Formula, Symmetry, System, Functional, Remark, Result
Tl2LaRbBr6, R3, "point defect Cs_{Rb}, 1/4 substitution", DD-RSH-CAM, -, calculated maximum gap around the Fermi energy 6.063 eV; calculated HOMO-LUMO gap 6.063 eV
kesterite-type CZTS, -, "point defect Ir_{Sn}, 1/4 substitution", DD-RSH-CAM, "doubtful: the run may have ended in a false, metastable or unconverged electronic or spin state", calculated maximum gap around the Fermi energy 0.283 eV; calculated HOMO-LUMO gap 0.000 eV
CsClF6, R-3, "point defect Li_{i}^0, 24-atom supercell", hybrid DFT (HSE06), -, calculated maximum gap around the Fermi energy 2.767 eV; calculated HOMO-LUMO gap 2.767 eV; net spin magnetisation per cell 1 μ_B; largest on-site spin moment 0.490 μ_B
ordered GeSe0.75Te0.25, Pm, "point defect Se_{Te}^0, 32-atom supercell", SCAN, -, calculated maximum gap around the Fermi energy 0.887 eV; calculated HOMO-LUMO gap 0.887 eV